At the r²SCAN+rVV10 on r²SCAN geometries level, cleavage through a sheet of Ag on Cu sites in the (111) plane of Cu in Fm-3m, cubic (1 Ag per primitive in-plane unit cell (planar density 18.09 × 10¹⁴ cm⁻²), electrically neutral cell, fracture plane between layers originally 2.06 Å apart) (remark: the same calculation in r2SCAN missed its lab check) shows a segregation energy per Ag atom from the bulk to the relaxed fracture surface (negative for an embrittler) of -0.35 eV and a relative change in relaxed work of separation with respect to the pure crystal of -26.9 %.